DFT results

the gas-phase dissociative electron attachment e⁻ + HfH3 → HfH2 + H⁻
functional: ωB97M-V//ωB97X-D3(BJ)
remark: not checked against measurements; spin-contaminated
thermochemical threshold energy at 0 K: 2.38 eV

amorphous oxide with a metal composition of In:Ga:Zn = 2:1:1, In atom (with a share of the trapped electrons; neighbours O at 2.09, 2.17, 2.18, 2.21 and 2.42 Å; nearest metal Ga at 2.80 Å; 2.01 Å from the defect) at an O vacancy (charge 0; the missing O was bonded to 2 In, 1 Ga and 1 Zn; nearest metals Ga at 1.7 Å, In at 2.0 Å, In at 2.2 Å, Zn at 2.2 Å and Zn at 3.1 Å)
functional: LAK ΔSCF on r²SCAN geometries
remark: not checked against measurements; a learned potential made the glass; it may ionize in a larger cell
core-level In 3d binding-energy shift (relative to its element's mean in the defect-free film): -0.63 eV

acid hydrolysis of the Si–C bond in Si(OH)$_{3}$-CH$_{2}$SiH$_{3}$ (a cluster model of SiC or SiCO) by H$_{3}$O⁺ in aqueous solution, no further explicit waters, etchant at 1 mol/L, direct path with no adduct
functional: ωB97M-V/SMD//B3LYP-D4
remark: this method missed its lab check; with so few waters the separated reactants lie too high, so the etchant seems too reactive
electronic energy of the reactant complex relative to the separated reactants: -42.3 kJ/mol
electronic energy of the first transition state relative to the separated reactants (H transfer): 88.9 kJ/mol
electronic energy of the intermediate relative to the separated reactants (with the bond whole): 55.2 kJ/mol
electronic energy of the second transition state relative to the separated reactants (Si-O forms and Si-C breaks): 60.9 kJ/mol
electronic energy of the product complex relative to the separated reactants: -65.1 kJ/mol

otherwise H-covered Si(001) with a (2×1) reconstruction, reaction BCl3(g) → BCl2* + Cl* (dissociative adsorption) at neighbouring atoms of two dimers in one row (bare Si and bare Si), 2.36 nm² surface cell
functional: ωB97M-V//r²SCAN+rVV10
remark: not checked against measurements
reaction energy (from the separated reactants to the product): -2.95 eV

gas-phase reaction Ti(NMe2)3(OMe) → Ti(NMe2)2(OMe) + NMe2
functional: ωB97M-V//PBE0-D3(BJ)
remark: not checked against measurements; unsure, as CCSD(T) disagrees
bond dissociation enthalpy at 298 K: 305.6 kJ/mol
Gibbs energy of reaction at 298 K and 1 bar: 248 kJ/mol
Gibbs energy of reaction at 500 K and 1 bar: 208 kJ/mol
Gibbs energy of reaction at 700 K and 1 bar: 168 kJ/mol

gas-phase ion-pair formation e⁻ + PhCOOH → Ph⁺ + HOCO⁻ + e⁻, parent molecule: benzoic acid
functional: B2GP-PLYP-D3(BJ)//ωB97X-D3(BJ)
remark: not checked against measurements
thermochemical threshold energy at 0 K: 11.39 eV

(101) surface of α-cristobalite SiO$_{2}$ with 4.9 Q³ silanols/nm², band of the bend of OH bonded to Si (mixed with the bend of OH bonded to Hf and Si; Si-O stretch of OH bonded to Si; the 2nd highest in wavenumber of 3 such; one mode per cell) at the reacting site after the step O-H* + Hf(OMe)4 → O-Hf(OMe)3* + MeOH, cell area 1.6 nm²
functional: r²SCAN+rVV10
remark: such values missed their lab check in r2SCAN+rVV10; the product may have lower forms
harmonic wavenumber: 1003 cm-1

wurtzite gallium(III) nitride, Mg substitutional on Ga, charge 0, spin 1/2, about C1 symmetry, nucleus: Ga with 4 N at 1.91 to 1.96 Å, 1.91 Å from the atom with the most spin, mean of 2 alike, the lower in isotropic coupling's size of 2 such
functional: r²SCAN on HSE06 geometries
remark: may not be the lowest state of this charge; the cell is far too small for this state; the isotropic part lacks core polarization; in a test radical the isotropic part was over 25% off the all-electron value
isotropic ⁶⁹Ga hyperfine coupling a: -23.3 MHz
axial ⁶⁹Ga hyperfine coupling b (A∥ = a + 2b): -0.72 MHz

the reaction Si3H8* → SiH3SiH2* + SiH3* on Co/Si-terminated CoSi(100)
functional: RPBE//rev-vdW-DF2
remark: not checked against measurements; an adsorbate has partly split
reaction energy (each species adsorbed separately): -0.26 eV

B2 ScCu
functional: DFT (r2SCAN)
remark: not checked against measurements
share of the Fermi surface area (closed hole pockets): 53 %
share of the Fermi surface area (closed electron pockets): 46 %

reaction Mo((CH3)3CN)2Cl2* + Al(CH3)3* → Mo((CH3)3CN)2Cl* + Al(CH3)3Cl* on Mo(110)
functional: harmonic transition-state theory on rev-vdW-DF2
remark: this method missed its lab check on barriers; only an estimate, as no saddle converged
log10 of the forward rate constant in s⁻¹ (200 °C, per site at unit coverages): 3.6
log10 of the forward rate constant in s⁻¹ (300 °C, per site at unit coverages): 5.2
log10 of the forward rate constant in s⁻¹ (400 °C, per site at unit coverages): 6.3

the reaction CCHCHCHO* + O* → CCHCHCO* + OH* on W(110)
functional: harmonic transition-state theory on optB88-vdW//rev-vdW-DF2
remark: the same calculation in rev-vdW-DF2 missed its lab check on barriers
log10 of the forward rate constant in s⁻¹ (200 °C, per site at unit coverages): -3.7
log10 of the forward rate constant in s⁻¹ (300 °C, per site at unit coverages): -0.8
log10 of the forward rate constant in s⁻¹ (400 °C, per site at unit coverages): 1.3
log10 of the backward rate constant in s⁻¹ (300 °C, per site at unit coverages): 5.0

neon–cesium neutral-atom pair in isolation, lowest-energy state found, zero impact parameter, as a function of c.m. collision energy
functional: scalar-relativistic MP2
remark: not checked against measurements; the basis may hold a barely bound electron too tightly
distance of closest approach (at 3000 eV): 0.3392 Å

4H-carborundum, complex formed by a Ge substitutional on Si and a C monovacancy, 4H polytype, charge +1, spin 1/2, on the hexagonal site of Si and the quasi-cubic site of C, about Cs symmetry, nucleus: C with 4 Si at 1.86 to 1.89 Å, 1.86 Å from the atom with the most spin, mean of 2 alike
functional: PBEsol on HSE06 geometries
isotropic ¹³C hyperfine coupling a: 12.8 MHz
axial ¹³C hyperfine coupling b (A∥ = a + 2b): 2.28 MHz
net spin on the atom (in its Voronoi cell): 0.025 electrons

gaseous RhF(CO)3, name: tricarbonylfluororhodium
functional: binary-encounter-Bethe (BEB) theory on Hartree-Fock orbitals with an ωB97M-V threshold
remark: not checked against measurements; Hartree-Fock's electronic state may differ from DFT's
peak total electron-impact ionization cross section: 13.1 Å²
electron energy at the peak of the ionization cross section: 100 eV

zinc blende AlN doped with 25% B on the cation sites, zero pressure, one Al$_{36}$B$_{12}$N$_{48}$ SQS
functional: DFT-PBEsol
remark: not checked against measurements
energy relative to the wurtzite phase: 8.3 meV per formula unit

aqueous cleavage of the Si-C bond of Si(OH)3-CH=CH2 (a cluster model of a low-k film, as made or after a plasma) by F⁻, microsolvated by 3 extra waters, 1 mol/L etchant, associative route
functional: ωB97M-V/C-PCM//B3LYP-D4
remark: this method missed its lab check
Gibbs energy barrier at 25 °C (largest rise from the reactants or any minimum reached first): 133.7 kJ/mol
log10 of the Eyring rate per bond in s⁻¹ (25 °C, 1 mol/L of etchant): -10.6

amorphous InGaZnO$_{4}$ quenched at 270 K/ps, Zn atom (bonded to 4 O; 3.46 Å from the defect) at an O vacancy (charge 0; the missing O was bonded to 1 In and 2 Zn; nearest metals Zn at 1.4 Å, In at 1.7 Å, Zn at 1.8 Å, In at 3.2 Å and Zn at 3.5 Å)
functional: LAK on r²SCAN geometries
remark: such values missed their lab check; a learned potential made the glass; the structure isn't a minimum in HSE06; the sign means little, as η is near 1
quadrupole coupling C_Q of ⁶⁷Zn: -17.1 MHz

dissociation of adsorbed COOH into adsorbed CO$_{2}$ and H on Mo/N-terminated β-Mo$_{2}$N(001)
functional: r²SCAN+rVV10//rev-vdW-DF2
remark: not checked against measurements
reaction energy (each species adsorbed separately): -0.80 eV

HF attack on cluster-modeled low-k organosilicate (Si(CH$_{3}$)$_{2}$(OH)-CH$_{3}$) in water with Si-C bond rupture, explicit solvation by 3 extra waters, 1 molar etchant, dissociative channel
functional: LC-ωPBE-D3(BJ)/SMD//B3LYP-D4
remark: this method missed its lab check
Gibbs energy barrier at 25 °C (largest rise from the reactants or any minimum reached first): 157.1 kJ/mol
log10 of the Eyring rate per bond in s⁻¹ (25 °C, 1 mol/L of etchant): -14.7

wurtzite AlN with Cr on 33.3% of the cation sites, stress-free, one quasi-random Al32Cr16N48 cell, lowest unconstrained path found for polarization reversal in 48 formula units
functional: HSE06 on r²SCAN+rVV10 geometries
remark: not checked against measurements; a structure has almost no gap, so the k-mesh may be too coarse; the saddle is unconfirmed; a structure wasn't relaxed in its final electronic state; an electronic state is unsure
switching barrier: 72.1 meV per formula unit

Ir in Fm-3m, interstitial S, under 1 bar each of H2S and H2, if no compound forms
functional: r²SCAN+rVV10 on rescaled r²SCAN geometries
remark: not checked against measurements; the small cell strains the interstitial, raising its energy
log10 of the solubility in S atoms per host atom (100 °C): -73.0
log10 of the solubility in S atoms per host atom (400 °C): -41.9
log10 of the solubility in S atoms per host atom (800 °C): -27.3

single Au adatom at a B-type step on Au(111)
functional: transition-state theory on r²SCAN+rVV10
remark: this method missed its lab check on barriers; only a scale, as the barrier is under 3 kT
rate per path of hopping on the terrace (250 °C): 1.5e+11 s⁻¹
rate per path of hopping on the terrace (400 °C): 2.4e+11 s⁻¹

initially bare NiAl(110), after adsorbing 1.1 H per nm², removal of one surface atom as Ni(g), 0.92 nm² cell
functional: rev-vdW-DF2//r²SCAN+rVV10
remark: not checked against measurements; an upper bound
removal energy (at the easiest site found, with any ligands taken from the surface): 5.81 eV

model 4 of SiO$_{2}$ on polar 4H-SiC surfaces, C atom (bonded to 3 Si at 1.88 Å; 0.0 Å from the defect's centre; 0.4 Å into the amorphous SiO2 from the interface at the Si face (0001) of 4H-SiC) at a C dangling bond (backed by three Si, a C adatom on the hollow site) (charge -1; 0.4 Å into the amorphous SiO2 from the interface at the Si face (0001) of 4H-SiC) in a stack
functional: hybrid DFT (HSE06)
remark: one small model of the interface
intrinsic-atomic-orbital (IAO) charge of C (ground state): -1.02 e

TaRhSi in Pnma, r2SCAN structure, axes b < a < c
functional: DFT (r2SCAN)
mean Fermi velocity: 3.28 ×10⁵ m/s

tetragonal CuAuSn in I4/mmm, relaxed using the r2SCAN functional
functional: DFT-PBEsol
mean Fermi velocity: 11.2 ×10⁵ m/s

amorphous In-Zn oxide (In:Zn = 1:2), metal atom (of those within 4 Å) whose 1s level changes most at interstitial H (charge +1)
functional: HSE06 ΔSCF on r²SCAN geometries
remark: not checked against measurements; a learned potential made the glass
scatter (1σ) of the core-level In 3d binding-energy shift (over 4 sites where that is In): 0.23 eV

breakdown of Ti(NH)F already adsorbed on N/Ti-terminated TiN(100) into TiF* and NH*
functional: harmonic transition-state theory on r²SCAN+rVV10//rev-vdW-DF2
remark: the same calculation in rev-vdW-DF2 missed its lab check on barriers
log10 of the forward rate constant in s⁻¹ (200 °C): -18.0
log10 of the forward rate constant in s⁻¹ (300 °C): -12.6
log10 of the forward rate constant in s⁻¹ (400 °C): -8.8
log10 of the backward rate constant in s⁻¹ (300 °C, per site at unit coverages): 8.9

beryllium–chromium neutral-atom pair in isolation, lowest-energy state found, zero impact parameter, as a function of c.m. collision energy
functional: scalar-relativistic PBE0
remark: not checked against measurements
distance of closest approach (at 1 eV): 1.756 Å
distance of closest approach (at 3 eV): 1.542 Å
distance of closest approach (at 10 eV): 1.176 Å
distance of closest approach (at 30 eV): 0.899 Å
distance of closest approach (at 100 eV): 0.668 Å
distance of closest approach (at 300 eV): 0.4617 Å

reaction RuH(PF$_{3}$)$_{4}$(g) + e⁻ → RuH(PF$_{3}$)$_{3}$⁺(g) + PF$_{3}$(g) + 2e⁻
functional: PBE0-D3(BJ)//ωB97X-D3(BJ)
remark: not checked against measurements
thermochemical threshold energy at 0 K: 9.13 eV

pristine Ru(0001), Cu atom (in C5H7CuO2; bonded to O, and to 3 Ru of the surface) of the adsorbed product of the step Cu(acac)2 → Cu(acac)* + acac*, adsorbed at a surface density of 0.99 × 10¹⁴ per cm²
functional: RPBE ΔSCF on r²SCAN+rVV10 geometries
remark: not checked against measurements; the product may have lower forms; less sure for a transition metal in a compound
core-level Cu 2p3/2 binding-energy shift (relative to Cu bonded to 2 O and 2 C in gaseous Cu(hfac)(vtms), after adding the adsorbate-free surface's work function): -2.57 eV